crystal  symmetry  system  theory  result
IrPtSi$_{2}$  #31  applied [010]–[100] shear of +4.5%  SevenNet-l3i5 (machine-learned potential)  energy relative to the unstrained cell 1.221 meV/atom; shear stress 0.874 GPa
Sr$_{2}$TiSnO$_{6}$  #87  under uniaxial strain of +1% in the [001] direction  SevenNet-l3i5 (machine-learned potential)  energy relative to the unstrained cell 0.826 meV/atom; uniaxial stress, positive in tension 2.013 GPa
Na4AuCuP2  C2/m  +1.5% biaxial strain in the (100) plane  SevenNet-0 (machine-learned potential)  energy relative to the unstrained cell 1.536 meV/atom; mean in-plane stress, positive in tension 0.751 GPa
tin diselenide  -  2D form, uniaxially strained in-plane by +2.4%, normal to a shortest lattice vector  PET-OMat-S (machine-learned potential)  energy relative to the unstrained cell 3.898 meV/atom; uniaxial stress, positive in tension 1.178 N/m
SnSi$_{2}$Ge$_{3}$  #44  under uniaxial strain of +0.5% in the [001] direction  GFN1-xTB (tight binding)  energy relative to the unstrained cell 0.125 meV/atom; uniaxial stress, positive in tension 0.331 GPa
MgZnHfSnO$_{6}$  #146  under uniaxial strain of +1.2% in the [0001] direction  DFT-PBEsol  energy relative to the unstrained cell 0.929 meV/atom; uniaxial stress, positive in tension 2.394 GPa
MnCoNi$_{6}$  #123  biaxial ε$_{∥}$ = -0.8%, (001) plane  SevenNet-0 (machine-learned potential)  energy relative to the unstrained cell 0.915 meV/atom; mean in-plane stress, positive in tension -1.644 GPa
Zr$_{3}$SiO$_{8}$  #215  under uniaxial strain of +3.6% in the [110] direction  DFT-PBEsol  energy relative to the unstrained cell 9.477 meV/atom; uniaxial stress, positive in tension 8.067 GPa